{"compound": "SrAg5(0001) deposited on TiSi2(010) (Fddd)", "method": "r2SCAN+rVV10", "work of separation [J/m²]": 1.97, "shortest distance across [Å]": 2.49, "contact potential [eV]": -0.131}
{"compound": "monolayer In2Se3-oct stacked on monolayer PtO2", "method": "r2SCAN+rVV10 with HSE06 band edges", "remark": "this method failed a lab check: barrier for holes", "hole barrier from the lower sheet into the upper [eV]": -1.21}
{"compound": "PdCu3(111) deposited on Ru(0001)", "method": "r2SCAN+rVV10", "work of separation [J/m²]": 4.40, "shortest distance across [Å]": 2.64, "contact potential [eV]": -0.303}
{"compound": "Al(100) deposited on AlGa3N4(010) [wurtzite (11-20)], fit 2", "method": "r2SCAN+rVV10", "remark": "this method failed a lab check: work of separation", "work of separation [J/m²]": 2.10}
{"compound": "KN3(001) deposited on Li3TaO4(001)", "method": "r2SCAN+rVV10", "work of separation [J/m²]": 0.478, "shortest distance across [Å]": 2.35, "interface dipole [eV]": -0.634}
{"compound": "Fm-3m Ag(100) on Fm-3m Rb2SnCl6(111), fit 4", "method": "r2SCAN+rVV10", "remark": "this method failed a lab check: work of separation", "work of separation [J/m²]": 0.587}
{"compound": "PtCoO2(11-20) contact to SrAgP(10-10), fit 2", "method": "r2SCAN+rVV10 with HSE06 band edges", "remark": "this method failed a lab check: a barrier's change between two metals on one substrate", "electron barrier [eV]": 1.28, "hole barrier [eV]": -0.340}
{"compound": "I41/amd Sn(110) on P4/mmm BaNb4O6(100)", "method": "r2SCAN+rVV10", "work of separation [J/m²]": 1.86, "shortest distance across [Å]": 2.86, "contact potential [eV]": 1.21}